Simulation summary

When the carbon–fluorine complex (CO–FO) in corundum (Al₂O₃) (in the q = -3 charge state) is calculated with DFT (r2SCAN) (remark: leaves out electrons in basins with no nucleus), the Bader partial charge q on one aluminum atom lying 2.8 Å from the defect center is 2.45 e, the Bader partial charge q on one oxygen atom lying 2.8 Å from the defect center is -1.64 e, the Bader partial charge q on one oxygen atom lying 3.0 Å from the defect center is -1.66 e, the Bader partial charge q on one aluminum atom lying 3.1 Å from the defect center is 2.46 e, the Bader partial charge q on one oxygen atom lying 3.4 Å from the defect center is -1.67 e and the Bader partial charge q on one oxygen atom lying 3.5 Å from the defect center is -1.65 e.